Task: estimate the DFT-r2SCAN result for YHfAu₆ (space group Pmm2).
Answer: average Y Bader charge 1.86 e, average Hf Bader charge 1.95 e and average Au Bader charge -0.63 e

Q: What does r2SCAN+rVV10 give for Ba₈Rh₂Ir (space group C2/m)?
A: The ρλ figure of merit along the worst transport axis is 66.2 ×10⁻¹⁶ Ω m² and the current spin polarisation P is 9 %.

Task: estimate the DFT-r2SCAN result for CuAg₂Zn₅ (space group I4/mmm).
Answer: cell volume per atom 14.3 A^3/atom

Task: estimate the r2SCAN+U result for MnP₄O₁₂ (space group C2/c).
Answer: main component Vzz of the EFG tensor at Mn 2.67 ×10²¹ V/m², manganese electric field gradient (EFG) asymmetry parameter 0.11, magnitude of the Mn quadrupole coupling constant 21.3 MHz and highest Mn NQR frequency 6.37 MHz

Task: estimate the DFT-r2SCAN result for CaNi2GeP (space group I4mm).
Answer: colour parameter L* 67, a* (CIELAB colour) 2, b* -5 and chroma (C*ab) 5

Task: estimate the r2SCAN+rVV10 result for Rb3Ce2ThSe6 (space group C2/m).
Answer: mean Rb Bader volume 28.7 Å³, mean Ce Bader volume 22.4 Å³, mean Th Bader volume 22.9 Å³ and mean Se Bader volume 39.5 Å³

Task: estimate the DFT-r2SCAN result for Y₂HfSe₅ (space group Pnma).
Answer: computed smallest direct gap including spin–orbit coupling (SOC) 1.14 eV

Task: estimate the DFT-r2SCAN result for SrNb₂O₆ (space group P3̄1m).
Answer: K/G 2.36, longitudinal speed of sound 5.82 km/s, transverse sound velocity 3.03 km/s, average elastic wave velocity vm 3.39 km/s, Debye temperature 415 K and theoretical minimum κL 1.1 W/mK

Q: What does r2SCAN shifted to the HSE06 gap give for NaCuCdSe2 (space group P2/c)?
A: The refractive index in the long-wavelength limit is 2.41, the high-frequency dielectric constant ε∞ is 5.79, the refractive index at 589 nm is 2.59, the birefringence Δn at long wavelengths is 0.110, the 589 nm birefringence is 0.152 and the direct absorption onset at α = 1 μm⁻¹ is 3.14 eV.

Task: estimate the DFT-r2SCAN result for NaSr₃TaS₆ (space group R3̄c).
Answer: computed smallest direct gap including spin–orbit coupling (SOC) 1.49 eV

Task: estimate the DFT-r2SCAN result for Y2CBi (space group R-3m).
Answer: average Y Bader charge 1.71 e, average C Bader charge -2.34 e and average Bi Bader charge -1.08 e

Task: estimate the DFT-r2SCAN result for Sr12Au6In (space group Im-3).
Answer: colour parameter L* 80, a* (CIELAB colour) -9, b* 18 and chroma (C*ab) 20